In2Ag2GeS6 (Cc) (shear strain of +3.38% between the [010] and [001] directions) was studied in r2SCAN+rVV10, where its electron effective mass equals 0.23 mₑ.

Within optB88-vdW, a 2D sheet of SnZrS2Se2 (uniaxial ε = -2% along the shortest lattice translation) is found to have a uniaxial membrane stress (negative in compression) of -1.516 N/m.

GeSi2 (C2/m) (+1.5% equibiaxial strain in (001)) was studied in PET-MAD-S 1.6 (machine-learned potential), where its lowest optical-branch frequency at the BZ center (negative for an imaginary mode) equals 112.7 cm^-1.

ZrAl2SrO6 (P4/mmm) was studied in rigid-ion Morse (force field) (remark: without LO-TO splitting), where its highest-frequency Γ mode without LO–TO splitting equals 885 cm^-1.

Cu3AgO2 (Cmce) was studied in DFT (LDA), where its m_h* (harmonic average over directions) equals 0.306 mₑ.

pyrite PtP2 (+1.5% equibiaxial strain in (001)) was studied in DFT-PBEsol (remark: without LO-TO splitting), where its highest-frequency Γ mode without LO–TO splitting equals 482 cm^-1.

NaNCO (R3m) was studied in PBE0, where its calculated smallest direct gap equals 6.779 eV.

Within DFT-r2SCAN, MnZr3O8 (Fmm2) is found to have a calculated E_g sampled on the k-grid (possibly larger than the full-zone gap, set to 0 when less than 0.1 eV) of 1.84 eV.